SbPO4 (P21/m) | r²SCAN+rVV10 | computed minimum direct band gap 5.00 eV
ScCoSi2 (Cmcm) | r²SCAN+rVV10 | volume per atom 15 Å^3/atom
hexagonal Bi<sub>2</sub>S<sub>3</sub> (P6<sub>3</sub>mc, hexagonal), temperature: 300, bands: hse06, carriers: electrons, doping: 19 | strained cells' levels (r²SCAN, without spin-orbit coupling) | CBM deformation potential E<sub>def</sub> 4.3 eV
KNa2MgP (P4/nmm) | r²SCAN+rVV10 | volume per atom 30 Å^3/atom
cubic Y<sub>4</sub>P<sub>3</sub> (Pm-3m, cubic) | r²SCAN | phonon-limited resistivity at room temperature along the most conductive direction (r2SCAN) 65.57 μΩ-cm | r2SCAN electrical resistivity anisotropy ratio (max/min) 1 | phonon contribution to the resistivity at 77 K (Ziman formula, r2SCAN meta-GGA) 8.34 μΩ-cm | temperature coefficient of the phonon-limited resistivity at room temperature in r2SCAN 0.381 % per K | r2SCAN Drude scattering time τ at room temperature 12.7 fs | unscreened plasma frequency ω<sub>p</sub> from the r²SCAN functional 2.42 eV
orthorhombic Ni<sub>2</sub>SiP (Pmn2<sub>1</sub>, orthorhombic) | GGA-PBEsol | computed band-gap energy 0.0 eV
monoclinic InSn<sub>2</sub>Cl<sub>5</sub> (P2<sub>1</sub>/c, monoclinic) | r²SCAN+rVV10 with independent particles and HSE06's gap, at long wavelengths | long-wavelength birefringence in the independent-particle approximation 0.065 | index of refraction n(λ → ∞) at the independent-particle level 2.24
rhombohedral InSbSi<sub>2</sub>Te<sub>6</sub> (R3, rhombohedral) | r²SCAN+rVV10 | volume per atom 32 Å^3/atom